Simulation summary

- tetragonal Cs₂MoF₅ in P4/mmm, V_F⁰ (6-fold site), cell size N_atoms = 32: TM (remark: doubtful) net spin magnetisation per cell 7 Bohr magnetons, largest atomic spin magnetic moment 2.500 Bohr magnetons
- orthorhombic ordered Cd₀.₇₅Hg₀.₂₅Te in Pmm2, Cd_Hg⁰, relative to the pure elements, supercell of 32 atoms: PBEsol+D3(BJ) (remark: doubtful: it includes the strain energy of another functional's geometry) formation energy E_f -0.4 eV
- orthorhombic ordered Ta₀.₇₅Nb₀.₂₅P in Imm2, (100) surface, thickness t = 6.6 Å: DFT (LDA) work function φ 4.5 eV
- tetragonal Ta₄Mo in I4/m, (100) surface, thickness t = 10.9 Å: DFT-HSE06 computed VBM–CBM gap 0.0 eV
- orthorhombic PbSnSeTe in Pmm2, Bi_Te (next to 4 Pb and 2 Sn), 1 out of 8: GAM (remark: doubtful: it relaxed to a cell whose proportions differ from the given one's by over 8%) computed energy gap between occupied and unoccupied states 0.000 eV
- WPt5 in Cmmm, neutral Pt vacancy (site 1 of 3), 36-atom cell: DFT-HSE06 density of states within about 0.4 eV of the Fermi energy 0.583 states/eV per atom
- SnTeS₄, Bi_Sn in a sheet, 1 out of 12: DFT-r2SCAN work function φ 6.2 eV
- Ge2SeTe in Pmc21, sheet, 1 layer: GW (G0W0@r2SCAN) computed VBM–CBM gap 1.6 eV